crystal, space group, system, functional, theoretical energy band gap [eV]
YB2C, Pbam, "(1 0 0) slab, 10.0 Å thick", DFT (LDA), 0.0
ordered Cd0.5Hg0.5S, P3m1, "(11-20) slab, 4.1 Å thick", hybrid DFT (HSE06), 2.7
Al3Cu3SiSe8, P-4, -, DFT (PBEsol), 1.3
CrMoV2, Fm-3m, "(1 1 0) slab, 8.4 Å thick", hybrid DFT (HSE06), 0.0